Computed values

Within TASK, a Si vacancy near the interface of SiO2 on 4H-SiC(11-20) (0.7 Å into the 4H-SiC from interface 1, at a site bonded to 3 C + 1 O) (remark: one site in one model; the defect moves or rebonds away from this site; includes a wider rearrangement of the stack; its rebonding leaves an atom further out short of a bond; the same calculation in HSE06 missed its lab check) is found to have an effective correlation energy U for defect charge q = 0 of 0.03 eV, an effective correlation energy U for defect charge q = -1 of -0.86 eV and an effective correlation energy U for defect charge q = -2 of 0.63 eV. Within r2SCAN, oxygen vacancy (V_O) close to the interface between amorphous HfO2 and amorphous Al2O3 (0.9 Å from interface 1 in a-Al2O3, coordinated by 2 Al and 1 Hf) (remark: one site in one model; a lower structure may be missing; the same calculation in HSE06 missed its lab check) is found to have an effective correlation energy U for defect charge q = +1 of -0.43 eV. an N vacancy near the interface of a Si3N4 layer on the polar faces of Al0.25Ga0.75N (5.0 Å into the a-Si3N4 layer from interface 1 with the (0001) metal face of Al0.25Ga0.75N, bonded to 3 Si) was studied in HISS (remark: one site in one model; includes a wider rearrangement of the stack; the carrier is trapped on other atoms nearby; the same calculation in HSE06 missed its lab check), where its effective correlation energy U for defect charge q = +1 equals 1.84 eV.